With r2SCAN, we obtain for NiPd2Fe [P4/mmm] (remark: doubtful: it includes the strain energy of another functional's geometry) an alloy formation enthalpy from the Pm$\bar{3}$m parent compounds Ni$_3$Fe and Pd$_3$Fe of 30.38 meV atom⁻¹.